Relaxed structures from a DFT study of the aqueous cleavage of the In-O bond of [In(OH)3-OSi(OH)3]⁻ (a cluster model of a silicate of In) by F⁻; 3 further explicit waters

They can include metastable forms and fragments. Learned potentials proposed many of the starting structures.

The products' complex (1 F, 12 H, 1 In, 10 O and 1 Si atoms, charge -2, singlet), relaxed in B3LYP-D4 in a continuum of water:
25
pbc="F F F"
O -1.754 0.346 2.124
Si -0.89 1.734 2.09
O 0.606 1.542 2.709
O -1.607 2.835 3.084
O -0.853 2.35 0.572
In 1.101 -1.117 -0.327
O 2.818 -0.964 -1.577
O -0.798 -1.485 0.603
O 1.979 -0.199 1.428
F 1.732 -3.072 0.23
O 0.173 0.701 -1.15
O 0.06 -2.308 -2.2
O -1.658 -0.27 -2.755
H -1.394 -0.409 1.528
H 1.194 0.862 2.208
H -2.521 3.087 2.886
H 2.767 -0.135 -2.074
H -0.746 -2.325 1.081
H 2.853 0.144 1.192
H -0.456 1.729 -0.131
H -1.012 0.192 -2.131
H 0.698 -2.379 -2.927
H -0.637 -1.682 -2.526
H -2.484 -0.353 -2.254
H 0.827 1.177 -1.682
